First-principles data

Compound & Space group & System & Method & Remark & Result & expt. \\
\hline
ScCaSe$_2$(100) surface & P4/nmm, tetragonal & film 9.9 angstroms in thickness & r2SCAN & - & average nearest-neighbor distance 2.739 Å; slab thickness between the outermost nuclei 8.369 Å; shortest nearest-neighbor distance 2.595 Å & - \\
α-ruthenium tetraphosphide(010) surface & - & film 7.0 angstroms in thickness & HSE06 & - & calculated E$_{gap}$ 0.7 eV & bulk RuP4 (r, CdP4 type, P21/c): band gap = 0.38 eV (powder, 300 to 500 K, thermal gap, twice the resistivity activation energy, resistivity vs temperature) \\
Zn$_3$TiZr$_2$ & - & film with its surfaces parallel to the (101) planes, parent-cubic {310} orientation, with a thickness of about 12 Å & HSEsol & - & density of electronic states g(E) within roughly 0.2 eV on either side of the Fermi level 0.666 states/eV per atom & - \\
1T-vanadium disulfide & - & - & HSE06+D3(BJ) & - & density of electronic states g(E) within roughly 0.4 eV on either side of the Fermi level 0.057 states/eV per atom; DOS spin polarization near E$_F$ 57.45 %; largest local spin magnetic moment μ$_{spin}$ 1.157 Bohr magnetons & - \\
L12 NbRu3 & Pm-3m & Ag substituting for Ru, 1 in 24 & r2SCAN & - & density of electronic states g(E) within roughly 0.4 eV on either side of the Fermi level 0.994 states/eV per atom & - \\
2H-barium nickelate & P6$_3$/mmc, hexagonal & silicon-for-oxygen substitution (SiO), 1-in-18 replacement & HSE06 & - & calculated occupied-unoccupied gap 1.533 eV; total spin magnetic moment of the cell 4 Bohr magnetons; largest local spin magnetic moment μ$_{spin}$ 0.878 Bohr magnetons & - \\
Sr2MnO3F & P4/nmm & (100) surface, 9.5 Å film & HSE06 & not the ground state & largest local spin magnetic moment μ$_{spin}$ 3.468 Bohr magnetons & - \\
rock-salt zinc oxide & - & - & HSE06 & - & a 4.274 Å & a = 4.28 Å (rock salt, high-pressure allotrope) \\